Simulation summary

Compound  Symmetry  Method  Result
Ag2CuTaTe4  P-42m  r2SCAN+rVV10 and r2SCAN  second-order elastic constant C11 49.3 GPa; second-order elastic constant C12 13.5 GPa; second-order elastic constant C13 16.0 GPa; second-order elastic constant C33 53.0 GPa; second-order elastic constant C44 14.2 GPa; second-order elastic constant C66 9.0 GPa
CdCu2Se2SiTe2  Fmm2, #42  r2SCAN+rVV10 and r2SCAN  second-order elastic constant C11 101 GPa; second-order elastic constant C12 34.1 GPa; second-order elastic constant C13 53.5 GPa; second-order elastic constant C22 106 GPa; second-order elastic constant C23 50.7 GPa; second-order elastic constant C33 78.0 GPa
silicon(IV) oxide  C2221, #20  r2SCAN  second-order elastic constant C11 65.4 GPa; second-order elastic constant C12 -7.3 GPa; second-order elastic constant C13 -28.1 GPa; second-order elastic constant C22 79.1 GPa; second-order elastic constant C23 27.1 GPa; second-order elastic constant C33 69.7 GPa
BaCaGa4O8  Imm2, #44  r2SCAN  second-order elastic constant C11 147 GPa; second-order elastic constant C12 52.1 GPa; second-order elastic constant C13 55.2 GPa; second-order elastic constant C22 182 GPa; second-order elastic constant C23 65.8 GPa; second-order elastic constant C33 156 GPa